Calculated properties

At the HSE06 on r2SCAN geometries level, the recoil ejection of HF from the surface of α-cristobalite SiO2(101) with 4.9 single silanols per nm² after addition of 3.7 HF per nm² (non-covalently held HF, kicked as one body along the outward surface normal, F depth 0.45 Å from the topmost atom, 1.63 nm² cell, 0 K) (remark: not checked against measurements) shows a ΔE for removal of neutral HF to infinity (all atoms frozen) of 1.23 eV. According to r2SCAN ΔSCF on HSE06 geometries, a Hf atom (bonded to 6 O at 2.04 to 2.21 Å; 4.6 Å from the defect's centre; 0.1 Å into the amorphous InGa3Zn2O8 from the interface) at an O vacancy with added N (charge +5; 0.3 Å into the amorphous InGa3Zn2O8 from the interface) in a stack of non-crystalline HfO2 layer over a non-crystalline InGa3Zn2O8 underlayer (remark: atoms' shifts narrowly missed their lab check; one small model of the interface; includes a wider rearrangement of the stack; atoms move off their sites; the frozen core made Hf's shifts 21% too large in test molecules; includes this model's interface dipole) has an EB − ⟨EB⟩ for Hf 4f (average taken inside the amorphous HfO2 without the defect) of 0.62 eV.